When LiHfPtAl (F-43m, #216) (pair: Al Hf) is calculated with PET-MAD scaled to r2SCAN, in a cluster expansion on structures that the potential relaxed and DFT didn't (remark: or higher), the order–disorder transition temperature from an MLIP-based cluster expansion scaled to DFT is 4000 K and the complete disordering temperature (MLIP-based cluster expansion, scaled to DFT) is 4000 K.